Calculated properties

Ge₂ZrF₈ (C2/m), ε = +1% along [010], all other strain components zero
functional: r2SCAN+rVV10
strain energy Es: 0.211 meV per atom
tension-positive uniaxial stress: 1.222 GPa

CeBiTe (P4/nmm)
functional: HSEsol
max. atomic spin moment ms: 0.985 μ_B

Li2IrBr2Cl4 (P-1), +1% biaxial strain in the (001) plane
functional: rev-vdW-DF2
computed electronic band gap: 0.00 eV

Ba2Mg6Si2Ge (Cm)
functional: SevenNet-l3i5 (machine-learned potential)
formation energy per atom: -0.26 eV/atom

Na₅CuN₂ (I4/mmm), external pressure of 6 GPa
functional: vdW-DF3-opt1
computed electronic band gap: 0.00 eV

ordered WS₀.₅SeTe₀.₅ (P3m1), -0.8% (0001) biaxial strain
functional: HSEsol
computed electronic band gap: 1.29 eV

Ga₂SiSe (I4̄2d), applied [100]–[001] shear of +3%
functional: r2SCAN
median of the energy distribution of optical transitions: 3.936 eV
strain energy Es: 3.080 meV per atom
τ_shear: 1.422 GPa

MnCr₂SiSe₆ (R3), +1% (0001) biaxial strain
functional: HSE06
net magnetization: 1.10 Bohr magnetons per atom

PtPd3P (C2/m), -1% biaxial strain in the (001) plane
functional: SCAN
average DOS within approximately ±0.2 eV of the Fermi level: 0.408 states/eV per atom

Ca2Y3TiO8 (Cm)
functional: r2SCAN
average DOS within approximately ±0.4 eV of the Fermi level: 0.124 states/eV per atom

CaScAu (P6̄2m)
functional: r2SCAN
average DOS within approximately ±0.2 eV of the Fermi level: 0.958 states/eV per atom

Nb₈CuNi₃In₁₂ (R3̄m)
functional: r2SCAN
formation energy per atom: 0.05 eV/atom